Calculated properties

GaSbO4 (space group Cmmm), temperature: 300, grain: 20, mass of: Ga, mass: 52.0
functional: Boltzmann equation in r2SCAN+U, with Ga's mass set to 52
κC/(κP + κC) at T = 300 K (phonon BTE, r2SCAN+U, mass substitution on one element): 0.76 %
ratio of four-phonon to total scattering for heat-transporting modes at T = 300 K in an r2SCAN+U BTE calculation with the mass of one atomic species altered: 4.1 %
mean free path Λ50 at which the normalised cumulative κ_lat reaches 0.5 (r²SCAN+U BTE, one element's mass modified, T = 300 K): 64.1 nm
κL along a at 300 K (r2SCAN+U BTE, one element's mass changed): 36.76 W/mK
lattice thermal conductivity along the b axis at 300 K (BTE, r2SCAN+U) with the atomic mass of one element modified: 18.89 W/mK
κph ∥ c (300 K, phonon BTE, r2SCAN+U, mass of one atomic species changed): 47.83 W/mK

Ca2Pd3O8 (space group C2/m), temperature: 300, mass of: Ca, mass: 112.4
functional: Boltzmann equation in r2SCAN+U, with Ca's mass set to 112.4
κC/(κP + κC) at T = 300 K (phonon BTE, r2SCAN+U, mass substitution on one element): 1.26 %
ratio of four-phonon to total scattering for heat-transporting modes at T = 300 K in an r2SCAN+U BTE calculation with the mass of one atomic species altered: 3.7 %
mean free path Λ50 at which the normalised cumulative κ_lat reaches 0.5 (r²SCAN+U BTE, one element's mass modified, T = 300 K): 70.3 nm
κL along a at 300 K (r2SCAN+U BTE, one element's mass changed): 10.84 W/mK
lattice thermal conductivity along the b axis at 300 K (BTE, r2SCAN+U) with the atomic mass of one element modified: 15.17 W/mK
κph ∥ c (300 K, phonon BTE, r2SCAN+U, mass of one atomic species changed): 15.36 W/mK